Within optB88-vdW//rev-vdW-DF2, the reaction TiO(CH3CH(CH3)O)3* → Ti(CH3CH(CH3)O)3* + O* on N/Ti-terminated TiN(100) (remark: this method puts whole depositions too far uphill) is found to have a reaction energy with each species adsorbed separately of 1.89 eV.
One impact of a neutral 50 eV Ar atom on Si(111), with one H on each top Si atom, after 5.2 exchanges per nm² of H for F (incident along the normal, aimed at a point 0.1 Å from the highest Si atom, on a line that passes 0.10 Å from H 1.5 Å above the top and 0.10 Å from Si at the top, slab at 0 K) was studied in PBEsol on r2SCAN geometries (remark: not checked against measurements; one trajectory, not a mean), where its net energy change of the relaxed slab plus any departed species at rest, relative to the pristine slab and the free projectile equals 8.62 eV.
The In<sub>Ge</sub>–Si<sub>Ge</sub> pair in α-germanium (at the measured lattice, charge -1, C3v symmetry, local vibrational mode: the highest of 2, 2-fold degenerate) was studied in RPBE, where its harmonic vibrational frequency (64-site supercell, single k-point) equals 400 cm^-1.
Within harmonic transition-state theory on r2SCAN+rVV10//rev-vdW-DF2, the reaction CH3OH* → CH3* + OH* on Ru(10-15) precovered with 2.2 tmm per nm² (1.35 nm² cell, tmm: trimethylenemethane) (remark: the same calculation in rev-vdW-DF2 missed its lab check on clean surfaces' barriers; the layer rearranges into a lower form than its reference; the layer has a lower arrangement that the search missed; counts from the reactant's rearranged layer; the search may have missed a lower arrangement of the layer) is found to have a log10 of the forward rate constant in s⁻¹ at 200 °C of -2.8, a log10 of the forward rate constant in s⁻¹ at 300 °C of -0.2 and a log10 of the forward rate constant in s⁻¹ at 400 °C of 1.7.
Within rev-vdW-DF2, the reaction Ti(N(CH3)2)2Cl2* → Ti(N(CH3)2)2Cl* + Cl* on Al-terminated γ-TiAl(110) precovered with 7.3 Cl per nm² (in-plane cell area 1.37 nm²) (remark: the layer has a lower arrangement that the search missed; the saddle has no imaginary mode on a rigid slab; the surface itself rearranges; counts from the reactant's rearranged layer; the top may be too high, as its layer is in a higher form than the reactant's; the search may have missed a lower arrangement of the layer; may include a further rebuilding of the surface; the layer is metastable) is found to have a Ti-Cl separation at the saddle point for the dissociating bond of 3.55 angstrom, a net QTAIM charge on the adsorbate in the transition state of -1.64 e and a ZPE correction to the forward barrier of 0.09 eV.
Within RPBE//rev-vdW-DF2, SiH<sub>3</sub> adsorbed on Si-terminated IrSi(011) (b < a < c) precovered with 7.6 Si nm⁻² (in-plane cell area 1.57 nm²) (remark: the same calculation in rev-vdW-DF2 missed its lab check on clean surfaces) is found to have a formation energy relative to SiH<sub>4</sub>(g) and H<sub>2</sub>(g) of -0.35 eV.
Within HSE06-D3(BJ)//r2SCAN+rVV10, a neutral Ga atom on Si's site in H-terminated Si(001)-(2×1) (in-plane supercell area of 2.36 nm²) (remark: its electronic state is in doubt; its k-points omit Γ, so the gap may be too wide) is found to have a calculated gap of the thin slab with its surface states (with Ga in the third atomic layer (under a dimer row)) of 0.21 eV, a highest occupied level of the slab (with Ga in the third atomic layer (under a dimer row), relative to vacuum) of -5.37 eV, a lowest unoccupied level of the slab (with Ga in the third atomic layer (under a dimer row), relative to vacuum) of -5.15 eV, a calculated gap of the thin slab with its surface states (with Ga in the fourth atomic layer (under a dimer row)) of 0.17 eV, a highest occupied level of the slab (with Ga in the fourth atomic layer (under a dimer row), relative to vacuum) of -5.27 eV and a lowest unoccupied level of the slab (with Ga in the fourth atomic layer (under a dimer row), relative to vacuum) of -5.09 eV.
The reaction Al-O + CH3OH → Al-OCH3 + H-O of one molecule with one Al-O bond in amorphous LaAlO<sub>3</sub> network (for cleavage of an individual 1.72 Å Al–O bond chosen for a low-lying transition state, target Al bearing 4 O, departing O shared by 1 Al and 2 La at 103° and 143° to that bond) was studied in rev-vdW-DF2 on r2SCAN+rVV10 geometries (remark: not checked against measurements; a learned potential made the glass; other bonds change too; the search is unsure in glasses with a metal), where its E(pre-reaction complex) − E(empty glass) − E(free molecule) equals 0.32 eV.